{"formula": "trigonal MoWS₃Se", "sg": "#156", "case": "substitutional niobium on the tungsten site (NbW) (site 1 of 2), 1 of 6 replaced", "xc": "MACE-MPA-0+D3(BJ) (machine-learned potential)", "substitutional energy [eV]": -0.63}